{"compound": "YP2O6F", "space_group": "Cmcm", "method": "r2SCAN", "remark": "without LO-TO splitting", "maximum zone-center phonon frequency (no LO-TO splitting) [cm-1]": 1322}